formula & case & theory & ionization energy [eV] \\
\hline
ordered Sn$_{0.5}$Ge$_{0.5}$SSe & nanosheet & r2SCAN meta-GGA & 6.23 \\